Simulation summary

4H-SiC (P63mc) with a substitutional S concentration of 3.0×10²¹/cm³ (6.25% of Si lattice sites), periodic array of neutral dopants, site beside 4 C (quasi-cubic), at the undoped r2SCAN lattice, second-lowest competing form, moved to the site beside 4 C (hexagonal), site symmetry 3m / r2SCAN (remark: not checked against measurements) / energy relative to the preferred form with site symmetry m: 0.44 eV / average bond length around S: 2.023 Å / smallest interatomic separation between S and its nearest neighbors (NN): 1.851 Å / longest S nearest-neighbor bond length: 2.541 Å / displacement of the S atom from its ideal lattice site: 0.55 Å
heavily doped InGaZnO4 (R3m) in which 1.4×10²¹ antimony atoms per cm³ replace 11.1% of the zinc atoms, crystal with Ga and Zn in separate layers, periodic array of neutral dopants, at the undoped r2SCAN lattice, a competing form, site symmetry 1 / r2SCAN (remark: not checked against measurements) / energy relative to the preferred form with site symmetry m: 0.01 eV / average bond length around Sb: 2.148 Å / smallest interatomic separation between Sb and its nearest neighbors (NN): 2.053 Å / longest Sb nearest-neighbor bond length: 2.375 Å / displacement of the Sb atom from its ideal lattice site: 0.20 Å